{"compound": "TaN(001)/a-Al2O3/TaN(001) MIM structure with 4.8 added oxygen atoms per nm²", "system": "Al atom (bonded to 4 O at 1.74 to 1.84 Å; 2.0 Å from the defect's centre; 4.0 Å into the amorphous Al2O3 from the electrode's outer plane) at an O vacancy (2.0 Å into the amorphous Al2O3 from the electrode's outer plane) in a stack", "method": "PBEsol ΔSCF on r²SCAN geometries", "remark": "atoms' shifts narrowly missed their lab check; one small model of the interface; the stack has a lower, rebuilt form; includes a wider rearrangement of the stack; the oxide's binding energies are probably too high", "Al 2p BE (vs. E_F, calibrated to one measured line) [eV]": 75.40}